Compound  System  Theory  Median mean free path of heat carriers [nm]  Median phonon group velocity (heat-carrying modes) [km s⁻¹]  Median relaxation time of heat-carrying phonons [ps]
hexagonal Pd2Ge  at 300 K  r²SCAN  7.3  2.0  2.6